Calculated properties

We ran r²SCAN on an isolated [110] wire in vacuum, 0.76 nm in diameter, of cubic Al (Fm-3m) (8 atoms per unit cell, T = 300 K, transport along the wire axis, projected onto atomic spheres) (remark: another spin state competes) and found that its proportion of the total ballistic conductance G_bal on atoms with reduced coordination is 91.0 %.
When an unsupported (110) film with a thickness of 0.57 nm, made of tetragonal Al2Cu (I4/mcm) ([001] transport at 300 K, 5-atomic-layer slab with two Al-terminated surfaces, each cleaved 1.35 Å above the underlying Al layer, from projections onto atom-centered spheres) is calculated with r²SCAN, the fraction of the ballistic conductance carried by layer 1 from the top (Al) is 19.6 %, the fraction of the ballistic conductance carried by layer 2 from the top (Al) is 6.5 % and the fraction of the ballistic conductance carried by layer 3 from the top (Cu) is 47.8 %.
We ran r²SCAN on a free-standing 1.84 nm thick (010) film of NiSi (Pnma) (11 atomic layers, 300 K, current along [100], by projection on atomic spheres) and found that its ballistic conductance projected onto layer 1 from the top (Ni + Si), normalized to the total is 12.0 %, its ballistic conductance projected onto layer 2 from the top (Ni + Si), normalized to the total is 8.7 %, its ballistic conductance projected onto layer 3 from the top (Ni + Si), normalized to the total is 8.1 %, its ballistic conductance projected onto layer 4 from the top (Ni + Si), normalized to the total is 8.3 %, its ballistic conductance projected onto layer 5 from the top (Ni + Si), normalized to the total is 8.6 % and its ballistic conductance projected onto layer 6 from the top (Ni + Si), normalized to the total is 8.4 %.
When an unsupported (100) film with a thickness of 4.04 nm, made of cubic Ir (Fm-3m) (decomposed using atomic-sphere projections, conduction along [011] at 300 K, film of 21 atomic planes) is calculated with r²SCAN (remark: a lower magnetic state may have been missed), the fraction of the ballistic conductance carried by layer 7 from the top is 4.9 %, the fraction of the ballistic conductance carried by layer 8 from the top is 4.8 %, the fraction of the ballistic conductance carried by layer 9 from the top is 4.7 %, the fraction of the ballistic conductance carried by layer 10 from the top is 4.7 % and the fraction of the ballistic conductance carried by layer 11 from the top is 4.9 %.
We ran r²SCAN on an unsupported (11-20) film with a thickness of 1.78 nm, made of hexagonal MoP (P-6m2) (decomposed using atomic-sphere projections, conduction along [0001] at 300 K, film of 11 atomic planes) (remark: magnetic here, unlike the bulk, perhaps spuriously; functionals differ widely on its moments) and found that its ballistic conductance projected onto layer 1 from the top (Mo + P), normalized to the total is 12.0 %, its ballistic conductance projected onto layer 2 from the top (Mo + P), normalized to the total is 8.8 %, its ballistic conductance projected onto layer 3 from the top (Mo + P), normalized to the total is 7.5 %, its ballistic conductance projected onto layer 4 from the top (Mo + P), normalized to the total is 9.4 %, its ballistic conductance projected onto layer 5 from the top (Mo + P), normalized to the total is 8.7 % and its ballistic conductance projected onto layer 6 from the top (Mo + P), normalized to the total is 7.2 %.
When a free-standing 1.78 nm thick (101) film of MoSi2 (I4/mmm) (18 atomic layers, both faces Si-terminated and cut 0.99 Å above the next Mo layer, 300 K, current along [010], by projection on atomic spheres) is calculated with r²SCAN, the fraction of the ballistic conductance carried by layer 7 from the top (Si) is 0.4 %, the fraction of the ballistic conductance carried by layer 8 from the top (Mo) is 5.0 % and the fraction of the ballistic conductance carried by layer 9 from the top (Si) is 0.4 %.
When an unsupported (001) film with a thickness of 0.79 nm, made of tetragonal Mo2N (I41/amd) (12 atomic layers, 300 K, current along the more conductive in-plane <100> axis, by projection on atomic spheres) is calculated with r²SCAN, the fraction of the ballistic conductance carried by layer 1 from the top (Mo) is 14.1 %, the fraction of the ballistic conductance carried by layer 2 from the top (N) is 1.2 %, the fraction of the ballistic conductance carried by layer 3 from the top (Mo) is 13.0 %, the fraction of the ballistic conductance carried by layer 4 from the top (Mo) is 5.6 %, the fraction of the ballistic conductance carried by layer 5 from the top (N) is 1.4 % and the fraction of the ballistic conductance carried by layer 6 from the top (Mo) is 14.8 %.
When an unsupported (111) film with a thickness of 1.82 nm, made of cubic AlIr (Pm-3m) (21 atomic layers thick, Al-terminated top and bottom, current in the [10-1] direction at 300 K, site-projected within atomic spheres) is calculated with r²SCAN, the fraction of the ballistic conductance carried by layer 7 from the top (Al) is 0.5 %, the fraction of the ballistic conductance carried by layer 8 from the top (Ir) is 6.9 %, the fraction of the ballistic conductance carried by layer 9 from the top (Al) is 0.3 %, the fraction of the ballistic conductance carried by layer 10 from the top (Ir) is 5.9 % and the fraction of the ballistic conductance carried by layer 11 from the top (Al) is 0.3 %.
When an unsupported (110) film with a thickness of 2.4 nm, made of cubic AlCo (Pm-3m) (decomposed using atomic-sphere projections, conduction along [001] at 300 K, film of 12 atomic planes) is calculated with GGA-PBEsol, the ballistic conductance projected onto layer 1 from the top (Al + Co), normalized to the total is 16.3 %, the ballistic conductance projected onto layer 2 from the top (Al + Co), normalized to the total is 8.4 %, the ballistic conductance projected onto layer 3 from the top (Al + Co), normalized to the total is 6.5 %, the ballistic conductance projected onto layer 4 from the top (Al + Co), normalized to the total is 6.0 %, the ballistic conductance projected onto layer 5 from the top (Al + Co), normalized to the total is 6.5 % and the ballistic conductance projected onto layer 6 from the top (Al + Co), normalized to the total is 6.4 %.
When an unsupported (100) film with a thickness of 1.24 nm, made of cubic CoSi2 (Fm-3m) (thickness 9 atomic layers, two Si-terminated surfaces, plus an ordered top-side Cl adlayer, areal density 7.1 at./nm², T = 300 K, I ∥ [011], resolved by atomic-sphere weights) is calculated with r²SCAN, the fraction of the ballistic conductance carried by layer 6 from the top (Co) is 15.1 %, the fraction of the ballistic conductance carried by layer 7 from the top (Si) is 4.0 %, the fraction of the ballistic conductance carried by layer 8 from the top (Co) is 20.7 % and the fraction of the ballistic conductance carried by layer 9 from the top (Si) is 10.5 %.
We ran r²SCAN on an unsupported (111) film with a thickness of 1.12 nm, made of cubic AlRu (Pm-3m) (thickness 13 atomic layers, two Al-terminated surfaces, plus an ordered top-side N adlayer, areal density 6.5 at./nm², T = 300 K, I ∥ [10-1], resolved by atomic-sphere weights) (remark: the adsorbed layer is unstable against desorbing as molecules) and found that its proportion of the total ballistic conductance G_bal in the nitrogen adlayer is 3.2 %, its fraction of the ballistic conductance carried by layer 1 from the top (Al) is 0.7 %, its fraction of the ballistic conductance carried by layer 2 from the top (Ru) is 14.7 %, its fraction of the ballistic conductance carried by layer 3 from the top (Al) is 0.3 %, its fraction of the ballistic conductance carried by layer 4 from the top (Ru) is 13.3 % and its fraction of the ballistic conductance carried by layer 5 from the top (Al) is 0.3 %.
When an isolated [100] wire in vacuum, 0.85 nm in diameter, of tetragonal AlTi (P4/mmm) (indices of the four-atom cell, 14 atoms per repeat, as Al7Ti7, 300 K, current along the wire, by projection on atomic spheres) is calculated with r²SCAN (remark: magnetic here, unlike the bulk, perhaps spuriously), the proportion of the total ballistic conductance G_bal on atoms with reduced coordination is 84.0 %.